Simulation summary

ordered W0.5Mo0.5Te2 in P-6m2 by HSE => calculated least direct gap 1.33 eV, density 8.07 g/cm³, energy above competing phases 16 meV/atom
CaCu3V4O12 in R-3 by r²SCAN+U => shear modulus 119 GPa, Young's modulus 305 GPa
Pr2MgNiO6 in P21/c by GGA-PBEsol => energy of formation -2.54 eV per atom
InSb2Se2S2Cl in C2/m by HSE => calculated least direct gap 2.00 eV, calculated band gap with spin-orbit coupling 1.84 eV
YNbO4 in P2/c by r²SCAN+rVV10 => energy of formation -3.52 eV per atom
AgPd2Al5O8(OH)2 in P2/m by r²SCAN (remark: the magnetic order is undecided) => largest atomic moment 0.12 μB, magnetisation 0.02 T, size of the spin polarisation at Fermi level 6 %, lead of parallel spins over the best other order 3 meV per magnetic atom
γ-SmB3O6 by HSE (remark: 4f levels left out) => calculated least direct gap 7.25 eV
Li2TaNbRh2In2 in I-42d by HSEsol => net moment 0.00 μB per atom
Lu2CrSbO7 in P4122 by r²SCAN+U => bulk modulus 192 GPa
MgThSe3 in Cmcm by r²SCAN => net moment 0.00 μB per atom
TaCu3Po4 in P-43m by HSE => calculated least direct gap 2.01 eV
CaSnN2 in R-3m, carriers: electrons by full matrix elements in PBEsol, on HSE06's bands => electron mobility from full matrix elements 940 cm²/(V s)
La2Ge2Te in R-3m by r²SCAN+rVV10 => energy of formation -1.25 eV per atom
TlHf2V3O12 in R-3c by r²SCAN => bulk modulus 97 GPa
Zn4Al2Te5 in I41/amd by r²SCAN+rVV10 => energy of formation -0.40 eV per atom
Ni3ZnGa2 in P-3m1 by r²SCAN => density 8.93 g/cm³, cohesive energy 3.87 eV/atom, states at Fermi level 0.471 per eV per atom
Cs2RbKHf2Mo2N8 in P21, (101) surface by r²SCAN => surface energy 1.14 J/m²
AgZn2GaSe4 in I-4 by r²SCAN => volume 23.8 Å³ per atom
MgPtGe in F-43m by GGA-PBEsol => calculated band gap 0.00 eV
Ta3W4GeSi13 in I4mm by r²SCAN+rVV10 => density 9.77 g/cm³, energy above competing phases 46 meV/atom, cohesive energy 6.31 eV/atom, states at Fermi level 0.18 per eV per atom
ThSi2 in P6/mmm by r²SCAN => bulk modulus 114 GPa
Be3WN4 in Pmn21 by r²SCAN => net moment 0.00 μB per atom
MgZn3GaAsSe4 in R3m, bands: hse06, direction: fastest, kelvin: 300, field: 100, length: 50 by ensemble Monte Carlo (on r²SCAN's valleys corrected by HSE06) => maximum drift velocity of electrons 1.96 10⁷ cm/s, field at which electrons reach 90% of their maximum velocity 19 kV/cm, field at the electrons' peak velocity 26 kV/cm, fall of the electrons' velocity between the field of its maximum and twice that field 27 %, drift velocity of electrons at 100 kV/cm 0.99 10⁷ cm/s, mean energy of electrons at 100 kV/cm 0.875 eV
Zn4H2SCl4 in Cmc21 by HSE => volume 24.4 Å³ per atom
TiNbB4 in Cmcm by r²SCAN => plasma energy in r2SCAN 6.61 eV, resistivity at 300 K of a square wire 8 nm wide in r2SCAN 16.5 μΩ cm, phonon-limited resistivity at 77 K by Ziman's formula in r2SCAN 0.26 μΩ cm, Drude lifetime of the electrons at 300 K in r2SCAN 18.7 fs, rise of the phonon-limited resistivity with temperature at 300 K in r2SCAN 0.507 % per K, ratio of the highest to the lowest resistivity by direction in r2SCAN 1.13
rhombohedral CuScO2, temperature: 300 by r²SCAN+U => mean lattice thermal conductivity with one isotope of each element at 300 K by the Boltzmann equation in r2SCAN+U 25.73 W/(m K), share of the heat-carrying phonons' scattering that is by four-phonon collisions at 300 K by the Boltzmann equation in r2SCAN+U 16.6 %, free path beyond which half of the heat is carried at 300 K by the Boltzmann equation in r2SCAN+U 79.9 nm
Cd8SbAsP2I4 in P-4 by r²SCAN+rVV10 => lattice thermal conductivity in its best direction at 300 K by the Boltzmann equation in r2SCAN 0.61 W/(m K)
OsInGa2 in P-421m by r²SCAN+rVV10 => shear modulus 72 GPa, Young's modulus 183 GPa
HfTa5N3 in Cm by r²SCAN => bulk modulus 283 GPa
TaNi2Pt in Pmn21 by r²SCAN => net moment 0.00 μB per atom
Pt2TiO6 in Pmn21 by r²SCAN+U => calculated least direct gap 1.14 eV
MgAlB4 in P6/mmm, (11-24) surface by r²SCAN => work function 4.02 eV